DFT results

* Pt segregant at the Σ3 (112)[11̄0] STGB in bcc Mo, on a Mo site at a distance of 1.4 Å from the grain boundary plane, 1 solute atom per 0.73 nm² of boundary: r2SCAN (remark: this method missed its lab check) segregation energy from a substitutional site in bulk Mo (negative if bound) -0.62 eV